ZnInPTe in R3m by r2SCAN+rVV10 → formation enthalpy -0.44 eV/atom
hexagonal RbSnIO₆ in #182 by HSE → computed band-gap energy 4.24 eV
tetragonal Ag₄SiO₄ (silver orthosilicate) in #86, (221) face by r²SCAN → surface energy σ 0.63 J/m2
alpha-tricalcium dinitride by r²SCAN → density 2.66 g cm⁻³, energy above the convex hull of competing phases -63 meV atom⁻¹, cohesive energy Ec 4.12 eV/atom [observed: density 2.67 g/cm³ (cubic, 298 K)]
tetragonal magnesium cadmium zinc telluride (MgCdZn₂Te₄) in #121, (102) face by the study of adsorption in HSE06 (starting from r2SCAN+rVV10's structures) → ΔE_ads(CO) at the HSE06 level -0.36 eV
Ba5YO6 in C2/m by r2SCAN+rVV10 → atomic volume 19.3 Å^3/atom
monoclinic potassium zirconium telluride (K₂ZrTe₃) in #11, (102) face by r²SCAN → surface energy σ 0.26 J/m2
rhombohedral ZnAlSbTe in #160, (112̄0) face by r²SCAN → ionization energy 5.23 eV